DFT results

O2 on the (0001) face of ruthenium with 3/8 of a monolayer of O adatoms at sites away from the pair
functional: the mean of r²SCAN and BEEF-vdW
O2 dissociation barrier: 0.00 eV
O2 dissociative adsorption energy: -4.03 eV
work function before O2 arrives: 5.73 eV

O2 on -2%-strained Rh(111) at an oxygen coverage of 1/2 ML
functional: r²SCAN (our DFT code, free layers: 2, k points: 12, layers: 4)
O2 dissociation barrier: 0.57 eV
O2 dissociative adsorption energy: -1.28 eV
work function before O2 arrives: 6.37 eV

O2 on Nb(110), bare
functional: BEEF-vdW (VASP, free layers: 2, k points: 12, layers: 4)
O2 dissociation barrier: 0.00 eV
O2 dissociative adsorption energy: -9.25 eV
work function before O2 arrives: 4.69 eV

O2 on the oxygen-precovered (110) surface of molybdenum (1/4 monolayer O)
functional: the mean of r²SCAN and BEEF-vdW
O2 dissociation barrier: 0.00 eV
O2 dissociative adsorption energy: -7.53 eV
work function before O2 arrives: 4.76 eV

O2 on the oxygen-precovered (111) surface of platinum (1/4 monolayer O)
functional: r²SCAN (VASP)
O2 dissociation barrier: 0.53 eV
O2 dissociative adsorption energy: -1.06 eV
work function before O2 arrives: 5.91 eV

O2 on the oxygen-precovered (111) surface of iridium (3/4 monolayer O)
functional: the mean of r²SCAN and BEEF-vdW
O2 dissociation barrier: 1.04 eV
O2 dissociative adsorption energy: -0.25 eV
work function before O2 arrives: 6.45 eV

O2 on V(110), with oxygen at 1/4 ML
functional: r²SCAN (our DFT code)
O2 dissociation barrier: 0.00 eV
O2 dissociative adsorption energy: -10.36 eV
work function before O2 arrives: 4.67 eV

O2 on the oxygen-precovered (111) surface of aluminum (1/2 monolayer O)
functional: the mean of r²SCAN and BEEF-vdW
O2 dissociation barrier: 0.00 eV
O2 dissociative adsorption energy: -10.09 eV
work function before O2 arrives: 4.18 eV